Simulation summary

* ZrCr6Ge6 [P6/mmm]: PET-OMat-S (machine-learned potential) elastic constant C44 103.0 GPa, Poisson's ratio (Hill average) 0.236, longitudinal speed of sound in a polycrystal 6.227 km/s, transverse speed of sound in a polycrystal 3.659 km/s, elastic Debye temperature 500.3 K
* manganese platinum oxide MnPt3O8 [R-3m]: DFT-LDA (remark: not the ground state) elastic constant C44 12.76 GPa, largest spin moment on one atom 2.534 μB, Poisson's ratio (Hill average) 0.255
* scandium tin nitride Sc2SnN [P6_3/mmc]: PET-OMat-S (machine-learned potential) elastic constant C44 62.88 GPa, Poisson's ratio (Hill average) 0.227, longitudinal speed of sound in a polycrystal 6.039 km/s, transverse speed of sound in a polycrystal 3.587 km/s, elastic Debye temperature 458.2 K
* intermetallic PdAu4Ag4 [I4/mmm]: PET-MAD-S 1.6 (machine-learned potential) elastic constant C44 42.25 GPa, Poisson's ratio (Hill average) 0.376, longitudinal speed of sound in a polycrystal 3.239 km/s, transverse speed of sound in a polycrystal 1.443 km/s, elastic Debye temperature 187.4 K